Computed values

| compound | symmetry | method | density of electronic states g(E) within roughly 0.2 eV on either side of the Fermi level [states/eV per atom] |
|---|---|---|---|
| rhombohedral Sc$_3$N | R$\bar{3}$c | DFT (r2SCAN) | 1.170 |